Calculated properties

monoclinic Bi6Se4S2Te3 (Cm, monoclinic) by rev-vdW-DF2 -> hole effective mass (harmonic mean over directions) 0.371 m₀, alloy formation enthalpy from the R3m parent compounds Bi2Se2Te and Bi2S2Te 3.882 meV atom⁻¹